Calculated properties

Crystal & System & Method & Remark & Result \\
\hline
the reaction ZnCl* + H* → Zn* + HCl* on Ni(111) & - & harmonic transition-state theory on r2SCAN+rVV10//rev-vdW-DF2 & the same calculation in rev-vdW-DF2 missed its lab check on barriers; no saddle was found on the path & base-10 logarithm of the per-site forward rate constant in s⁻¹ at 200 °C and unit coverages -5.4; base-10 logarithm of the per-site forward rate constant in s⁻¹ at 300 °C and unit coverages -1.8; base-10 logarithm of the per-site forward rate constant in s⁻¹ at 400 °C and unit coverages 0.8; log10 of the reverse rate constant in s⁻¹ at 300 °C, per site at unit coverages 11.8 \\
amorphous InGaZnO_x (In/Ga/Zn molar ratio 10/1/1) & O atom (bonded to 4 In; 3.78 Å from the defect) at an O vacancy (charge +2; the missing O was bonded to 4 In; nearest metals In at 2.1 Å, In at 2.3 Å, In at 2.7 Å, In at 2.9 Å and In at 3.2 Å) & r²SCAN & such values missed their lab check; a learned potential made the glass & oxygen-17 quadrupolar coupling C_Q -2.52 MHz; electric-field-gradient (EFG) asymmetry η 0.58 \\